DFT results

| formula | space group | theory | hole polaron mass [m_e] |
|---|---|---|---|
| InGeSe | R-3m | r2SCAN+rVV10 and r2SCAN | 0.17 |